DFT results

- AlTi5C2 (space group P-6m2), on the lattice of Zr5AlC2: PBEsol density of electronic states g(E) within roughly 0.2 eV on either side of the Fermi level 0.848 states/eV per atom
- Ru2Co2Ni (space group P2/m): PBEsol density of electronic states g(E) within roughly 0.2 eV on either side of the Fermi level 1.277 states/eV per atom, spin polarization around the Fermi energy -26.89 %, largest local magnetic moment (spin contribution) 1.753 Bohr magnetons
- Sn2GeSi (space group Pmm2), +1.5% biaxial strain in the (001) plane: LDA average volume per atom 26.9 Å3/atom
- ZrSi3C4 (space group P-4m2): HSE06 calculated bandgap 1.34 eV
- silver indium selenide (space group R-3m), -1.5% uniaxial strain along [1-100]: HSEsol elastic strain energy 1.143 meV per atom, stress along the uniaxial loading direction (positive for tension) -1.281 GPa
- GdOH (space group P4/nmm): SevenNet-0 (machine-learned potential) lowest optical phonon frequency at Γ (imaginary shown as negative) 88.89 1/cm
- Fe4AlGaB4 (space group C2/m): SevenNet-l3i5 (machine-learned potential) Voigt–Reuss–Hill shear modulus 72.41 GPa, Young's modulus E in the Hill approximation 195.7 GPa, frequency of the highest optical mode at Γ in the computed cell 740.6 1/cm, mixing enthalpy with respect to Cmmm Fe2AlB2 and Cmmm Fe2GaB2 2.535 meV per atom, ν_VRH 0.351, polycrystalline P-wave velocity 7.069 km/s
- TiAl3N4 (space group Pm-3m): LDA average volume per atom 8.5 Å3/atom
- hexagonal WC (space group P-6m2): WC calculated bandgap 0.00 eV [experiment: band gap = 0 eV (a metal, no gap)]
- CaMgRh2O2 (space group Fmmm): AM05 enthalpy of formation -1.06 eV/atom
- Zn2WMoN4 (space group P-6m2): PBEsol (remark: doubtful: the gap is so narrow that the bands may be inverted) average electron effective mass 0.47 mₑ
- Zn2Pt (space group P-3m1): LDA (VWN)+SOC density of electronic states g(E) within roughly 0.2 eV on either side of the Fermi level 0.405 states/eV per atom